DFT results

formula, space group, functional, energy width ΔE of the transparent range above the lowest plasmon resonance [eV], energy width of the hyperbolic regime [eV], C*, color coordinate L*, colour coordinate a*, b*
Li11MgSi4, P-43m, r2SCAN, 0.79, 0.00, 38, 41, 7, -37
Sr₃Ag₈TiNb₃O₁₃, "P4/n, no. 85", r2SCAN+rVV10, 0.07, 1.07, 19, 61, 16, 11
CsBa₄SrTa₃Nb₃O₁₈, "Pmm2, no. 25", r2SCAN, 2.64, 0.00, 68, 41, 64, 24
CuHf₄S₈, "F4̄3m, no. 216", r2SCAN+rVV10, 0.49, 0.00, 12, 66, -11, 4
NaSr₃Si₄, "Pmm2, no. 25", r2SCAN, 0.00, 0.21, 3, 68, -3, 1
Li₃MgHf₈Zr₄N₁₆, "I4/mmm, no. 139", r2SCAN, 0.42, 0.00, 23, 35, 14, -18
anti-ThCr2Si2-type La₂BiO₂, -, r2SCAN, 0.62, 1.65, 28, 45, 25, -12
BaBiO₃, "Pm3̄m, no. 221", r2SCAN+rVV10, 1.02, 0.00, 28, 23, 0.00, -28
AlZr6N8, Fm-3m, r2SCAN, 0.26, 0.00, 12, 39, 1, -12
BaLaAg₂O₄, "P4/mmm, no. 123", r2SCAN, 0.54, 1.49, 14, 38, -3, -14
cubic BaNbO₃, -, r2SCAN, 0.57, 0.00, 77, 49, 69, 33
Ge₄Mo₃N₉, "P6̄m2, no. 187", r2SCAN, 0.28, 0.39, 5, 60, -3, -4